[r²SCAN] B3-type GaN with cation-site occupancies of 16.7% Mg and 16.7% Zr, relaxed lattice parameters and positions (zero stress), one Ga32Mg8Zr8N48 SQS, no configurational averaging (remark: not checked against measurements; sensitive to the k-mesh or electronic state): energy relative to the wurtzite phase = 30.6 meV per formula unit
[DFT-LDA] B-doped rocksalt Ga0.75Sc0.25N with 12.5% of the cation sites substituted, relaxed lattice parameters and positions (zero stress), one Ga30Sc12B6N48 SQS, no configurational averaging (remark: the same calculation in r2SCAN+rVV10 missed its lab check): energy relative to the wurtzite phase = 407.3 meV per formula unit
[DFT-LDA] Be-doped rocksalt ZnO with 16.7% of the cation sites substituted, relaxed lattice parameters and positions (zero stress), one Zn40Be8O48 SQS, no configurational averaging (remark: the same calculation in r2SCAN+rVV10 missed its lab check): energy relative to the wurtzite phase = 312.3 meV per formula unit
[DFT-LDA] h-BN-like Al0.75Sc0.25N with 12.5% Lu substitution on the cation sublattice, layers constrained to be planar, relaxed lattice parameters and positions (zero stress), one Al30Sc12Lu6N48 SQS, no configurational averaging (remark: not checked against measurements): energy relative to the wurtzite phase = 52.2 meV per formula unit
[r²SCAN+rVV10] Sc-doped zinc-blende AlN (41.7% of cations replaced), relaxed lattice parameters and positions (zero stress), one Al28Sc20N48 SQS, no configurational averaging (remark: not checked against measurements): energy relative to the wurtzite phase = 156.6 meV per formula unit
[DFT-LDA] hexagonal AlN (layered, sheets fixed flat) with an average In cation-site occupancy of 25% and the dopants limited to every second layer perpendicular to c, fully relaxed Al36In12N48 supercell (remark: not checked against measurements): energy relative to the wurtzite phase = 354.2 meV per formula unit
[GGA-PBEsol] Ca-doped zinc-blende ZnO (8.33% of cations replaced), relaxed lattice parameters and positions (zero stress), one Zn44Ca4O48 SQS, no configurational averaging (remark: not checked against measurements): energy relative to the wurtzite phase = 19.8 meV per formula unit
[DFT-LDA] h-BN-like AlN with 16.7% Yb substitution on the cation sublattice, layers constrained to be planar, relaxed lattice parameters and positions (zero stress), one Al40Yb8N48 SQS, no configurational averaging (remark: not checked against measurements): energy relative to the wurtzite phase = 170.1 meV per formula unit
[DFT-LDA] rocksalt AlN co-doped with 8.33% Hf on the cation sublattice and 8.33% C on the anion sublattice, relaxed lattice parameters and positions (zero stress), one Al44Hf4C4N44 SQS, no configurational averaging (remark: the same calculation in r2SCAN+rVV10 missed its lab check): energy relative to the wurtzite phase = 190.9 meV per formula unit
[DFT-LDA] rock salt ZnO with Ca on 33.3% of the cation sites, stress-free, one quasi-random Zn32Ca16O48 cell (remark: the same calculation in r2SCAN+rVV10 missed its lab check): energy relative to the wurtzite phase = 38.5 meV per formula unit
[r²SCAN+rVV10] Mg/Ta co-substituted AlN in the layered hexagonal phase, kept flat, with cation-site fractions of 16.7% and 8.33%, respectively, relaxed lattice parameters and positions (zero stress), one Al36Mg8Ta4N48 SQS, no configurational averaging (remark: not checked against measurements): energy relative to the wurtzite phase = 121.9 meV per formula unit
[DFT-LDA] zinc blende GaN with Mg on 2.08% of the cation sites and O on 2.08% of the anion sites, stress-free, one quasi-random Ga47MgN47O cell (remark: not checked against measurements): energy relative to the wurtzite phase = 12.4 meV per formula unit
[DFT-LDA] zinc blende GaN with B on 16.7% of the cation sites, stress-free, one quasi-random Ga40B8N48 cell (remark: not checked against measurements): energy relative to the wurtzite phase = 7.8 meV per formula unit
[r²SCAN+rVV10] h-BN-like Ga0.75Sc0.25N with 16.7% Gd substitution on the cation sublattice, layers constrained to be planar, relaxed lattice parameters and positions (zero stress), one Ga28Sc12Gd8N48 SQS, no configurational averaging (remark: not checked against measurements): energy relative to the wurtzite phase = 180.9 meV per formula unit
[HSE06 on r²SCAN+rVV10 geometries] Yb-doped rocksalt GaN with 16.7% of the cation sites substituted, relaxed lattice parameters and positions (zero stress), one Ga40Yb8N48 SQS, no configurational averaging (remark: the same calculation in r2SCAN+rVV10 missed its lab check): energy relative to the wurtzite phase = 700.1 meV per formula unit
[DFT-LDA] B3-type AlN with cation-site occupancies of 8.33% Zn and 8.33% Zr, relaxed lattice parameters and positions (zero stress), one Al40Zn4Zr4N48 SQS, no configurational averaging (remark: not checked against measurements): energy relative to the wurtzite phase = 36.5 meV per formula unit